* ZrNi2Rh [Cmcm]: r²SCAN max. atomic moment 0.37 Bohr magnetons, magnetization 0.15 T, abs(P(EF)) 73 %, E(lowest non-FM order) − E(FM) 12 meV per magnetic atom
* MnSbSe4 [C2/m]: r²SCAN+rVV10 enthalpy of formation -0.42 eV atom⁻¹